First-principles data

Formula  Symmetry  Method  Shear modulus [GPa]  Young's modulus [GPa]  Poisson ratio  Density [g/cm³]  Hydrostatic bulk modulus [GPa]  Universal anisotropy index
Sc2Zr2Rh3  R-3m  DFT (r2SCAN)  50.9  135  0.32  7.18  127  1.0
MnTi3Se6  R-3  DFT (r2SCAN)  36.8  88.9  0.21  5.28  49.4  0.30
EuCrO4(OH)  P21/c  DFT (r2SCAN)  30.3  76.4  0.26  4.74  50.3  0.43
CuPt2S4  P2/m  DFT (r2SCAN)  44.2  116  0.31  7.71  100  0.29
CaPtAl6  P4/mmm  DFT (r2SCAN)  42.5  109  0.29  4.26  85.1  0.34
Pd6Ag2B  Fm-3m  DFT (r2SCAN)  42.1  116  0.38  10.8  157  0.40
Ca3MgGa2  P4/mmm  DFT (r2SCAN)  22.3  55.0  0.24  2.97  34.6  2.2
Sc2Mg2Cu2AgZn  P-4m2  DFT (r2SCAN)  38.9  101  0.30  5.33  82.0  1.1
BiSbAs2  Pm  r2SCAN+rVV10  25.9  65.1  0.25  7.36  38.5  2.8
Mg4Rh2Ag  R-3m  DFT (r2SCAN)  33.9  89.4  0.32  5.60  80.6  0.11
ScZr2Zn  I4/mmm  DFT (r2SCAN)  46.0  117  0.27  5.79  86.8  0.72
AgMoF6  P-1  r2SCAN+U  4.7  12.7  0.35  4.26  13.5  6.8